Crystal & Symmetry & Case & lab value & Method & Remark & Result \\
\hline
orthorhombic MgO$_4$Os & Pnc2, No. 30 & - & - & r2SCAN & doubtful & unit-cell parameter c 5.554 Å \\
rhombohedral MgSnTe$_2$ & R$\bar{3}$m, No. 166 & at 1.5 GPa & - & PBEsol & - & mean atomic volume 27.8 Å^3/atom \\
monoclinic Cd$_3$CsLiO$_4$ & Cm, No. 8 & - & - & HSE06 & - & theoretical direct band gap 2.257 eV \\
rhombohedral sodium hexafluoroarsenate (NaAsF$_6$) & R$\bar{3}$, No. 148 & - & - & PBEsol & - & theoretical direct band gap 5.115 eV \\
Ga2Al3P3N2 & R3m & - & - & r2SCAN & - & E$_{form}$ -0.55 eV atom⁻¹ \\
ZrCoZn & Cmcm & - & - & r2SCAN & - & a 4.001 Å; b lattice parameter 8.941 Å; unit-cell parameter c 5.085 Å; mass density 7.869 g cm⁻³; mean NN distance 2.569 Å; shortest bond length from Zr to its first coordination sphere 2.662 Å \\
orthorhombic CuHf$_2$Ni & Amm2, No. 38 & - & - & HSE12s & - & density of states within about 0.2 eV of the Fermi energy 0.739 states/eV per atom; Fermi-surface average of v$_F$ 2.652 10⁵ m/s \\
orthorhombic cesium lead iodide (CsPbI$_3$) & Cmcm, No. 63 & - & - & PET-OMat-S (machine-learned potential) & - & frequency of the lowest Γ-point optical mode (negative values denote imaginary frequencies) 19.77 cm-1 \\
rhombohedral AsB$_3$In$_2$P$_4$ & R3m, No. 160 & - & - & vdW-DF-C09 & - & density of states within about 0.2 eV of the Fermi energy 0.116 states/eV per atom \\
tetragonal GeIrSiTi & P4mm, No. 99 & - & - & PBEsol & without LO-TO splitting & highest optical phonon frequency at Γ 371 cm-1 \\
zinc-blende GeSi & - & +0.75% uniaxial strain along [110] & - & Tersoff (force field) & - & frequency of the lowest Γ-point optical mode (negative values denote imaginary frequencies) 440.9 cm-1 \\
tetragonal AlCu & P4$_2$/mmc, No. 131 & - & AlCu (η, C2/m): density = 5.31 g/cm³ & r2SCAN & - & mass density 5.681 g cm⁻³; mean NN distance 2.597 Å; a 5.430 Å; unit-cell parameter c 3.589 Å; average Cu-site bond length (12 nearest neighbors) 2.645 Å \\
orthorhombic Hg$_2$MgTe$_3$ & Imm2, No. 44 & - & - & PET-OMat-S (machine-learned potential) & - & frequency of the lowest Γ-point optical mode (negative values denote imaginary frequencies) 23.62 cm-1 \\
ordered K₀.₅Rb₁.₅TlI₃ & C2, #5 & - & - & HSE06 & doubtful: it includes the strain energy of another functional's geometry & K$_2$TlI$_3$–Rb$_2$TlI$_3$ mixing energy (Immm endmembers as reference) 0.736 meV per atom \\
trigonal CGa$_2$Hf$_4$N & P$\bar{3}$m1, No. 164 & on the lattice of Ti4Ga2CN & - & PBEsol & - & density of states within about 0.2 eV of the Fermi energy 0.313 states/eV per atom \\
KRhSe2 & R-3m & - & - & r2SCAN-L & - & directionally averaged hole effective mass (harmonic mean) 1.328 m₀ \\